{"formula": "B4PAsSb2", "sg": "Pmm2, #25", "case": "S_As, 1 in 8", "xc": "r2SCAN", "remark": "doubtful", "substitution energy [eV]": 1.23}
{"formula": "eta2-CuAl", "case": "Sn_Cu (site 3 of 3), 1 in 15", "xc": "HSE06", "remark": "doubtful", "substitution energy [eV]": 2.55}